Within r²SCAN+U, NiPtF6 in R-3 is found to have a calculated direct gap Eg^dir of 2.78 eV.

Within DFT-r2SCAN, AgNaI2 in Cmmm is found to have a r2SCAN high-frequency relative permittivity of 4.59.